DFT results

With optB88-vdW//rev-vdW-DF2, we obtain for the reaction Ti(C6H6)* → Ti* + C6H6* on Si-terminated C49-TiSi2(021) (axes a < c < b) (remark: this method puts whole depositions too far uphill) a ΔE of reaction with adsorbates at infinite separation of 1.57 eV.
Calculations on the reaction HfCp(NMe2)3 → C11H22HfN3* + H* (by C-H scission; HfCp(NMe2)3 = (cyclopentadienyl)tris(dimethylamido)hafnium) at a full inhibitor layer of iodoethane (bound by EtI → C2H5* + I*; 2.7 per nm²), less one molecule per cell, on clean Cu(111) (surface cell area 1.48 nm²) with r2SCAN+rVV10 (remark: not checked against measurements; a product has no bond to the surface, and might desorb) yield an energy change of reaction from isolated reactants to adsorbed products of -0.65 eV.
Calculations on RuO2* → RuO* + O* on Ru(10-11) with r2SCAN+rVV10//rev-vdW-DF2 (remark: this method puts whole depositions too far uphill) yield a ΔE of reaction with adsorbates at infinite separation of -0.12 eV.
Calculations on the reaction Ni(Me-amd)* + H* → Ni* + HMe-amd* on Ni(111) (HMe-amd: N,N'-dimethylacetamidine, Me-amd: N,N'-dimethylacetamidinate) with rev-vdW-DF2 (remark: this method puts whole depositions too far uphill) yield a ΔE of reaction with adsorbates at infinite separation of 0.47 eV.
With RPBE//rev-vdW-DF2, we obtain for the reaction cyclo[CCHCHCHCH]* → cyclo[CCCHCHCH]* + H* on Al-terminated RuAl(100) (remark: not checked against measurements) a ΔE of reaction with adsorbates at infinite separation of 0.09 eV.
Calculations on the reaction Ti(CH3CH(CH3)O)4(NH2)* → Ti(CH3CH(CH3)O)4(NH)* + H* on N/Ti-terminated TiN(100) with rev-vdW-DF2 (remark: this method puts whole depositions too far uphill) yield a ΔE of reaction with adsorbates at infinite separation of 0.99 eV.
Calculations on the reaction N-H* + Si(nPr)(OMe)3 → N-Si(nPr)(OMe)2* + MeOH (Si(nPr)(OMe)3 = trimethoxy(propyl)silane) on a-Si3N4 with 4.3 NH2/nm² and 4.3 NH/nm² (surface cell area 1.16 nm²) with ωB97M-V//r2SCAN+rVV10 (remark: not checked against measurements; its edge-sharing tetrahedra may be unusually reactive; one patch of a glass that a learned potential made; the slab has a lower form) yield an energy change of reaction from isolated reactants to adsorbed products of -0.75 eV, an energy of the separated products relative to the separated reactants of -0.20 eV and a ΔE_des (gaseous product) of 0.55 eV.
With rev-vdW-DF2, we obtain for the reaction Rh(acac)(CO)2* → Rh(CO)2* + acac* on Si-terminated MnP-type RhSi(011) (axes b < a < c) (acac: acetylacetonate) (remark: this method puts whole depositions too far uphill) a ΔE of reaction with adsorbates at infinite separation of -0.92 eV.
Calculations on the reaction Ru(tmm)(CO)3 → C7H5O3Ru* + H* (by C-H scission; Ru(tmm)(CO)3 = tricarbonyl(trimethylenemethane)ruthenium) on bare Pt(111) (1.07 nm² cell) with RPBE//r2SCAN+rVV10 (remark: not checked against measurements; its electronic state is in doubt) yield an energy change of reaction from isolated reactants to adsorbed products of -0.46 eV.
With RPBE//rev-vdW-DF2, we obtain for SiF2CH3_ads → SiFCH3_ads + F_ads on silicon-terminated Mo3Si(110) (remark: not checked against measurements) a ΔE of reaction with adsorbates at infinite separation of 0.11 eV.
Calculations on the reaction B-O + H2O → B-OH + H-O of one molecule with one B-O bond in borosilicate glass (Si30B8O72 model, Si:B = 15:4) (one representative 1.36 Å B–O bond in a 125° B–O–Si linkage, with 3 O ligands on the attacked B and 1 B and 1 Si on the leaving O) with PBE0-D3(BJ) on r2SCAN+rVV10 geometries (remark: the same calculation in r2SCAN+rVV10 missed its lab check on reaction energies; the glass is a bond-switching model) yield a product-state energy with the free molecule plus empty glass as the zero of energy (negative = more stable) of -0.08 eV.
With r2SCAN+rVV10//rev-vdW-DF2, we obtain for the reaction Hf(NH2)Cl3* → Hf(NH)Cl3* + H* on Hf/N-terminated HfN(100) (remark: this method puts whole depositions too far uphill; the program warned about an electronic state) a ΔE of reaction with adsorbates at infinite separation of -0.49 eV.